DFT results

K₂(SH)(SeH) [Pm, no. 6]; r2SCAN; me* (DOS): 0.41 m_0; electron effective density of states (Nc) at 300 K: 6.6e+18 per cm³; ΔE to next CB: 0.51 eV; effective mass of holes: 1.9 m_0; density of states effective mass of holes: 2.7 m_0; effective valence band density of states (300 K): 1.1e+20 per cm³
C₁₅H₈F₃NO₂ [Cc, no. 9]; r2SCAN+rVV10; me* (DOS): 4.1 m_0; electron effective density of states (Nc) at 300 K: 2.1e+20 per cm³; ΔE to next CB: 0.19 eV; effective mass of holes: 3.6 m_0; density of states effective mass of holes: 3.2 m_0; effective valence band density of states (300 K): 1.4e+20 per cm³
CaLa4Cu6S10 [P-1]; r2SCAN; me* (DOS): 2.5 m_0; electron effective density of states (Nc) at 300 K: 1e+20 per cm³; ΔE to next CB: 0.04 eV; effective mass of holes: 0.99 m_0; density of states effective mass of holes: 1.1 m_0; effective valence band density of states (300 K): 2.9e+19 per cm³
(H₃O)₂HfF₆ [P3̄m1, no. 164]; r2SCAN+rVV10; me* (DOS): 0.63 m_0; electron effective density of states (Nc) at 300 K: 1.3e+19 per cm³; ΔE to next CB: 0.64 eV; effective mass of holes: 19 m_0; density of states effective mass of holes: 32 m_0; effective valence band density of states (300 K): 4.6e+21 per cm³
Fe₂(C₂O₄)(HPO₄)₂·2H₂O [P1̄, no. 2]; r2SCAN+U+rVV10; me* (DOS): 25 m_0; electron effective density of states (Nc) at 300 K: 3.2e+21 per cm³; energy of the next same-spin conduction band above the lowest conduction band: 0.02 eV; effective mass of holes: 20 m_0; in-plane hole effective mass: 16 m_0; density of states effective mass of holes: 20 m_0
C₁₆H₁₅BrN₂S₂ [P1̄, no. 2]; r2SCAN+rVV10; me* (DOS): 4.3 m_0; electron effective density of states (Nc) at 300 K: 2.3e+20 per cm³; ΔE to next CB: 0.06 eV; effective mass of holes: 4.1 m_0; density of states effective mass of holes: 4.3 m_0; effective valence band density of states (300 K): 2.3e+20 per cm³
Na₂LiTlF₆ [P2₁/c, no. 14]; r2SCAN; me* (DOS): 0.87 m_0; electron effective density of states (Nc) at 300 K: 2e+19 per cm³; ΔE to next CB: 0.88 eV; effective mass of holes: 11 m_0; density of states effective mass of holes: 19 m_0; effective valence band density of states (300 K): 2e+21 per cm³
K₂ThTe₃O₁₂ [Pnma, no. 62]; r2SCAN; me* (DOS): 0.54 m_0; electron effective density of states (Nc) at 300 K: 1e+19 per cm³; ΔE to next CB: 0.56 eV; effective mass of holes: 7.3 m_0; density of states effective mass of holes: 6.0 m_0; effective valence band density of states (300 K): 3.7e+20 per cm³
NaBa₃NpO₆ [R3̄c, no. 167]; r2SCAN; me* (DOS): 8.9 m_0; electron effective density of states (Nc) at 300 K: 6.7e+20 per cm³; energy of the next same-spin conduction band above the lowest conduction band: 0.00 eV; energy separation to the opposite-spin conduction band minimum: 0.48 eV; effective mass of holes: 15 m_0; density of states effective mass of holes: 9.3 m_0
C₅H₈N₂O₄S [P2₁/c, no. 14]; r2SCAN+rVV10; me* (DOS): 12 m_0; electron effective density of states (Nc) at 300 K: 1.1e+21 per cm³; ΔE to next CB: 0.00 eV; effective mass of holes: 8.6 m_0; density of states effective mass of holes: 6.3 m_0; effective valence band density of states (300 K): 3.9e+20 per cm³
Nb₉O₂₁(PO₄) [C2, no. 5]; r2SCAN; me* (DOS): 4.1 m_0; electron effective density of states (Nc) at 300 K: 2e+20 per cm³; ΔE to next CB: 0.00 eV; effective mass of holes: 3.5 m_0; density of states effective mass of holes: 4.3 m_0; effective valence band density of states (300 K): 2.2e+20 per cm³
SrTa₂V₂O₁₁ [Cm, no. 8]; r2SCAN; me* (DOS): 1.5 m_0; electron effective density of states (Nc) at 300 K: 4.5e+19 per cm³; ΔE to next CB: 0.03 eV; effective mass of holes: 3.2 m_0; density of states effective mass of holes: 4.5 m_0; effective valence band density of states (300 K): 2.4e+20 per cm³
MgTeO₄ [Pnc2, no. 30]; r2SCAN; me* (DOS): 0.40 m_0; electron effective density of states (Nc) at 300 K: 6.4e+18 per cm³; ΔE to next CB: 3.18 eV; effective mass of holes: 3.2 m_0; density of states effective mass of holes: 5.4 m_0; effective valence band density of states (300 K): 3.1e+20 per cm³
alpha-Rb2Te [Pnma]; r2SCAN+rVV10; me* (DOS): 0.27 m_0; electron effective density of states (Nc) at 300 K: 3.5e+18 per cm³; ΔE to next CB: 1.02 eV; effective mass of holes: 4.8 m_0; density of states effective mass of holes: 6.4 m_0; effective valence band density of states (300 K): 4.1e+20 per cm³
Sr2(CN2)F2 [P-3m1]; r2SCAN; me* (DOS): 0.63 m_0; electron effective density of states (Nc) at 300 K: 1.2e+19 per cm³; ΔE to next CB: 1.49 eV; effective mass of holes: 16 m_0; density of states effective mass of holes: 24 m_0; effective valence band density of states (300 K): 3e+21 per cm³
Rb₆CaI₈ [R3̄, no. 148]; r2SCAN+rVV10; me* (DOS): 0.36 m_0; electron effective density of states (Nc) at 300 K: 5.4e+18 per cm³; ΔE to next CB: 0.62 eV; effective mass of holes: 11 m_0; density of states effective mass of holes: 14 m_0; effective valence band density of states (300 K): 1.4e+21 per cm³
AsPO₅ [P2₁2₁2₁, no. 19]; r2SCAN; me* (DOS): 0.52 m_0; electron effective density of states (Nc) at 300 K: 9.5e+18 per cm³; ΔE to next CB: 1.49 eV; effective mass of holes: 6.8 m_0; density of states effective mass of holes: 11 m_0; effective valence band density of states (300 K): 9.8e+20 per cm³
YScTeO₆ [P3̄1c, no. 163]; r2SCAN; me* (DOS): 3.6 m_0; electron effective density of states (Nc) at 300 K: 1.7e+20 per cm³; ΔE to next CB: 0.10 eV; effective mass of holes: 5.8 m_0; density of states effective mass of holes: 11 m_0; effective valence band density of states (300 K): 9.3e+20 per cm³
La2Cl3 [C2/m]; r2SCAN+rVV10; me* (DOS): 4.5 m_0; electron effective density of states (Nc) at 300 K: 2.4e+20 per cm³; ΔE to next CB: 0.08 eV; effective mass of holes: 3.6 m_0; density of states effective mass of holes: 4.5 m_0; effective valence band density of states (300 K): 2.4e+20 per cm³
PbCdNiF₆ [P3̄1c, no. 163]; r2SCAN+U; me* (DOS): 0.65 m_0; electron effective density of states (Nc) at 300 K: 1.3e+19 per cm³; energy of the next same-spin conduction band above the lowest conduction band: 0.23 eV; effective mass of holes: 4.1 m_0; density of states effective mass of holes: 5.6 m_0; effective valence band density of states (300 K): 3.4e+20 per cm³
CaCeAg₂Br₈ [P2/m, no. 10]; r2SCAN+rVV10; me* (DOS): 32 m_0; electron effective density of states (Nc) at 300 K: 4.5e+21 per cm³; ΔE to next CB: 0.07 eV; effective mass of holes: 2.2 m_0; density of states effective mass of holes: 5.1 m_0; effective valence band density of states (300 K): 2.9e+20 per cm³
KTa5O13 [Pbcm]; r2SCAN; me* (DOS): 6.9 m_0; electron effective density of states (Nc) at 300 K: 4.5e+20 per cm³; ΔE to next CB: 0.00 eV; effective mass of holes: 3.5 m_0; density of states effective mass of holes: 5.4 m_0; effective valence band density of states (300 K): 3.2e+20 per cm³
CaMnSnO₄ [Imma, no. 74]; r2SCAN+U; me* (DOS): 0.38 m_0; electron effective density of states (Nc) at 300 K: 5.9e+18 per cm³; energy of the next same-spin conduction band above the lowest conduction band: 1.93 eV; effective mass of holes: 4.0 m_0; density of states effective mass of holes: 6.7 m_0; effective valence band density of states (300 K): 4.4e+20 per cm³
Y₂TiVO₆ [P2₁/c, no. 14]; r2SCAN+U; me* (DOS): 2.1 m_0; electron effective density of states (Nc) at 300 K: 7.8e+19 per cm³; energy of the next same-spin conduction band above the lowest conduction band: 0.18 eV; effective mass of holes: 5.7 m_0; density of states effective mass of holes: 9.6 m_0; effective valence band density of states (300 K): 7.4e+20 per cm³